Simulation summary

Rh2IrCu (space group P4/mmm)
functional: r²SCAN
real part of the dielectric constant at a wavelength of 633 nm: -29
imaginary part of the dielectric constant at a wavelength of 633 nm: 33

Rb5I4Cl (space group Immm, #71)
functional: r2SCAN shifted to the HSE06 gap + SOC
optical absorption edge at 1 μm⁻¹ (direct transitions only): 4.69 eV
theoretical absorption edge offset above Eg: 0.08 eV
optical absorption edge at 10 μm⁻¹ (direct transitions only): 5.67 eV
direct-transition absorption coefficient α(589 nm): 0.00 per μm
ideal solar cell efficiency η (thickness L = 0.5 μm, direct absorption): 0.0 %

TlZr (space group P4/mmm, #123)
functional: r²SCAN
volume-specific absorption cross-section σ_abs/V of a small sphere in H₂O (400–700 nm): 12 μm²/μm³
volume-specific absorption cross-section σ_abs/V of a small sphere in H₂O (700–1350 nm): 6.5 μm²/μm³

C18H15CrNO3 (space group P-1)
functional: r2SCAN+rVV10
H–C nearest-neighbor distance: 1.08 Å
C–O nearest-neighbor distance: 1.16 Å
nearest-neighbour spacing d(C–C): 1.33 Å
N–C nearest-neighbor distance: 1.33 Å
Cr–C nearest-neighbor distance: 1.81 Å